{"compound": "HfZrO4", "space_group": "Pc", "system": "W on Hf's site next to interstitial H, polar orthorhombic phase, Hf and Zr in alternate (001) planes, charge -1, spin 1, about C1 symmetry, nucleus: Zr with 7 O at 2.04 to 2.26 Å, 3.41 Å from the atom with the most spin", "method": "r2SCAN on HSE06 geometries", "net spin on the atom (in its Voronoi cell) [electrons]": 0.008}
{"compound": "amorphous ternary oxide containing indium and zinc in a mole ratio of 1 to 2", "system": "O atom (bonded to 2 In and 2 Zn; 2.53 Å from the defect) at an O vacancy with one H 2.4 Å away (charge -1; as H on metal; the missing O was bonded to 2 In and 2 Zn; the metals nearest to the vacant site are In at 1.8 Å, Zn at 2.2 Å, In at 2.4 Å, Zn at 2.4 Å and Zn at 3.5 Å)", "method": "HSE06 on r2SCAN geometries", "remark": "such values missed their lab check; a learned potential made the glass; it may ionize in a larger cell; metals trap two of the electrons, and in HSE06 such forms are almost never as stable as charge +1", "quadrupole coupling C_Q of ¹⁷O [MHz]": 2.71}